First-principles data

DFT (LDA) run on LaCo₂BGe (No. 107) finished: V/N = 14 Å³/atom
DFT-HSE06 run on Ta₈NiSi₃ (No. 89) finished: mean density of states in a window of roughly ±0.4 eV centred on E_F = 0.485 states/eV per atom, Voigt–Reuss–Hill shear modulus = 141.7 GPa, Young's modulus (Voigt–Reuss–Hill average) = 353.3 GPa, C11 = 398.0 GPa, C12 = 159.7 GPa, C13 = 142.4 GPa
DFT-PBEsol run on NbFe₄Au (No. 216) (remark: without LO-TO splitting) finished: top zone-centre optical mode = 348 1/cm
PET-OMat-S (machine-learned potential) run on Si7Ge9 (P3m1), +0.8% uniaxial strain along [0001] finished: wavenumber of the lowest-lying optical phonon at the Brillouin zone centre (negative if imaginary) = 38.43 1/cm